gaseous MgCl, name: magnesium monochloride
functional: ωB97X-D3(BJ)
r(Mg-Cl): 2.204 Å

gaseous MgCl(NMe2), name: chloro(dimethylamido)magnesium
functional: ωB97X-D3(BJ)
r(Mg-Cl): 2.182 Å
r(Mg-N): 1.882 Å
angle between the Mg–Cl and Mg–N bonds: 180 degrees

gaseous MgCl(NHMe)⁺, doublet, cation of: chloro(methylamido)magnesium
functional: ωB97X-D3(BJ)
r(Mg-Cl): 2.125 Å
r(Mg-N): 2.058 Å
angle between the Mg–Cl and Mg–N bonds: 174 degrees

gaseous MgCl(OtBu), name: (tert-butoxo)chloromagnesium
functional: ωB97X-D3(BJ)
r(Mg-Cl): 2.177 Å
r(Mg-O): 1.753 Å
angle between the Mg–Cl and Mg–O bonds: 180 degrees